Simulation summary

La$_2$Ru$_3$Co in R$\bar{3}$m by SevenNet-l3i5 (machine-learned potential) -> formation energy per atom -0.12 eV per atom
yavapaiite-type BaGeP$_2$O$_8$ by SCAN+rVV10 -> formation energy per atom -2.68 eV per atom
RuCuAl in P4/nmm by hybrid DFT (HSE06) -> formation energy per atom -0.35 eV per atom
NbHf$_2$SiC$_4$ in P3m1 by DFT (r2SCAN) -> formation energy per atom -0.21 eV per atom
SrRuIrAs2 in I-4m2 by PET-OMAD-S (machine-learned potential) -> formation energy per atom -0.64 eV per atom
CrSe$_2$ in Pa$\bar{3}$ by r2SCAN+rVV10 -> formation energy per atom -0.61 eV per atom
Ca$_3$Y$_2$LuRh$_6$ in Cmmm by r2SCAN+D3(BJ)-ATM -> formation energy per atom -0.67 eV per atom
MoSi2-type Zr$_2$Pd in I4/mmm by PET-OMat-S (machine-learned potential) -> formation energy per atom -0.49 eV per atom
Co9Ni2Ir in P-62m by hybrid DFT (HSE06) (remark: doubtful: the run may have ended in a false, metastable or unconverged electronic or spin state) -> formation energy per atom -0.04 eV per atom
Lu$_2$BiSbO$_6$ in R3 by MACE-MPA-0 (machine-learned potential) -> formation energy per atom -2.61 eV per atom
InAl$_4$N$_2$P$_3$ in R3m by DFT (LDA) -> formation energy per atom -0.62 eV per atom
Ba2Ca8ZnCd in I4/mmm by r2SCAN+SOC -> formation energy per atom -0.07 eV per atom
Ni$_9$Ga$_2$Ge in P$\bar{3}$m1 by PET-OMat-S (machine-learned potential) -> formation energy per atom -0.29 eV per atom
BaAgI2Br in C2 by vdW-DF3-opt2 (remark: doubtful: it includes the strain energy of another functional's geometry) -> formation energy per atom -1.51 eV per atom
Ir$_2$PdLi$_3$ in Cmmm by hybrid DFT (HSE06) -> formation energy per atom 0.00 eV per atom
LaYSc2Au4Si4 in C2/m by hybrid DFT (HSE06) -> formation energy per atom -0.83 eV per atom